BeCd3Te5Zn (R3m, No. 160) | r2SCAN (remark: without LO-TO splitting) | highest Γ-point phonon frequency: 461 cm⁻¹
BaSb2Te4 (R-3m, No. 166) | r²SCAN+rVV10 | calculated density: 5.952 g/cm3 | nearest-neighbor distance averaged over all atoms: 3.140 Å | lattice constant a: 4.444 Å | cell parameter along the c axis: 43.62 Å | ⟨dNN⟩ (Sb site, 6-fold coordination): 3.124 Å